With r2SCAN meta-GGA, we obtain for MnNi14Cu (space group P4/mmm) a volume of 10.7 Å³ per atom.

With r2SCAN meta-GGA, we obtain for Mg3RhSn2 (space group Immm) an elastic stiffness constant C44 of 4.7 GPa, an elastic stiffness constant C55 of 24.5 GPa and an elastic stiffness constant C66 of 39.7 GPa.